Calculations on the (131) surface of Ni5Ge3 [C2/c] (ending in Ni10Ge6 over Ge) with r2SCAN yield an E_vac − EF of 4.9 eV. Calculations on the (100) surface of Ta3Si2 [P4/mbm] (ending in Si over Ta) with r2SCAN yield an E_vac − EF of 4.3 eV. With r2SCAN, we obtain for the (111) surface of Pd₂ZrSn [Fm3̄m] (top layer a half-occupied layer of Sn, then Pd) an E_vac − EF of 4.7 eV. Calculations on the (100) surface of Nb9Ni4Ge [I4/mcm] (ending in Nb over Nb and 2 Ni) with r2SCAN yield an E_vac − EF of 3.3 eV. With r2SCAN, we obtain for the (101̄0) surface of lonsdaleite elemental silicon (top layer Si, then Si) an E_vac − EF of 4.9 eV. In experiments on Si (Fd-3m), the work function is 4.85 eV (intrinsic). With r2SCAN, we obtain for the (010) surface of Ti3SiN [Cmcm] (ending in half a plane of Si over half a plane of Si and 2 Ti) an E_vac − EF of 4.8 eV. Calculations on the (001) surface of TiPdGe [Pnma] (top layer Pd, then Ge) with r2SCAN yield an E_vac − EF of 4.3 eV. Calculations on the (110) surface of Zr₈C₂N [C2/m] (top layer a half-occupied layer of N, then Zr) with r2SCAN yield an E_vac − EF of 3.3 eV. Calculations on the (001) surface of CeAg2Ge2 [I4/mmm] (ending in half a plane of Ag over Ge) with r2SCAN yield an E_vac − EF of 3.8 eV. Calculations on the (100) surface of ScMnRh₂ [P4/mmm] (top layer MnRh, then ScRh) with r2SCAN yield an E_vac − EF of 4.3 eV. With r2SCAN, we obtain for the (010) surface of Ti3ZnO [Cmcm] (ending in 2 Ti over Ti) an E_vac − EF of 4.2 eV. With r2SCAN, we obtain for the (112̄0) surface of YPt₂Sn [P6₃/mmc] (top layer YPt₂Sn, then YPt₂Sn) an E_vac − EF of 4.1 eV. With r2SCAN, we obtain for the (112̄0) surface of Rh₃PdIn₄ [R3̄m] (top layer Rh₃PdIn₄, then Rh₃PdIn₄) an E_vac − EF of 4.7 eV. Calculations on the (100) surface of LiCu₂Si [Fm3̄m] (top layer LiSi, then 2 Cu) with r2SCAN yield an E_vac − EF of 3.6 eV. Calculations on the (101̄0) surface of Ti₃N [R3̄c] (top layer Ti₃N, then Ti₃N) with r2SCAN yield an E_vac − EF of 3.2 eV. Calculations on the (001) surface of La2RhAu [Amm2] (ending in Au over La) with r2SCAN yield an E_vac − EF of 3.4 eV. Calculations on the (001) surface of La₂AgSi₂ [C2/m] (top layer Si, then La) with r2SCAN yield an E_vac − EF of 2.7 eV. With r2SCAN, we obtain for the (100) surface of La₃Si₂ [P4/mbm] (top layer La, then Si) an E_vac − EF of 2.6 eV. Calculations on the (001) surface of SrLaO [C2/m] (top layer LaO, then Sr, Sr, LaO and LaO) with r2SCAN+rVV10 yield an E_vac − EF of 2.3 eV. With r2SCAN+rVV10, we obtain for the (010) surface of La₂Te₅ [Cmcm] (top layer 2 Te, then La) an E_vac − EF of 5.2 eV. With r2SCAN, we obtain for the (100) surface of B2 TiCo [Pm-3m] (ending in Ti over Co) an E_vac − EF of 3.9 eV. With r2SCAN, we obtain for the (010) surface of Ag₃FeF₈ [P1] (top layer F, then F and Fe) an E_vac − EF of 7.2 eV. With r2SCAN, we obtain for the (111) surface of CsCl-type LuCd (top layer Cd, then Lu) an E_vac − EF of 3.9 eV. Calculations on the (110) surface of Sc₂Rh₅AlB₂ [P4/mbm] (top layer Sc (out of ScRh₂), then 2 Rh) with r2SCAN yield an E_vac − EF of 4.4 eV.